Simulation summary

Within r²SCAN, a neutral Sc vacancy (site 1 of 3) in scandium aluminum nitride (Sc5AlN6) (Pmmm) (simulation box of 48 atoms) is found to have a mean radial displacement of the defect's first coordination shell (positive outward) of 0.128 Å and a largest host-atom relaxation distance of 0.134 Å.
Within vdW-DF3-opt1, the AgBi3O4Br2(110) surface (Amm2) (7.8 Å thin film) is found to have a CBM depth below vacuum of 3.63 eV.
The (001) surface of BiAlO3 (Pcca) (14.7 Å film) was studied in DFT-LDA, where its CBM depth below vacuum equals 3.96 eV.
The (110) surface of Au2AgZn (P4/mmm) (10.4 Å film) was studied in HSE (remark: doubtful), where its work function φ equals 4.47 eV.